Calculated properties

When Na3CrH6 in C2/m (-1% (001) biaxial strain) is calculated with DFT-HSE06, the longest Na bond length in the first coordination shell is 2.436 Å and the relative change in the (001) interplanar spacing is 0.697 %. We ran DFT-PBEsol on Na3PuO4 in Fmmm (+1.2% (001) biaxial strain) (remark: doubtful: the result may have an error that comes from the set-up or the analysis) and found that its longest Na bond length in the first coordination shell is 2.436 Å. When Na6CdSn2 in C2/m (at 6 GPa) is calculated with DFT-r2SCAN, the longest Na bond length in the first coordination shell is 3.706 Å and the ΔV/V_0 is -19.61 %. When ordered Cs0.5Na0.5BiTi2O6 in Amm2 (-0.5% (001) biaxial strain) is calculated with DFT-HSE06, the longest Na bond length in the first coordination shell is 2.633 Å and the relative change in the (001) interplanar spacing is 0.586 %. When alpha-NaHg (at 4 GPa) is calculated with DFT-PBEsol, the longest Na bond length in the first coordination shell is 4.303 Å and the ΔV/V_0 is -13.59 %.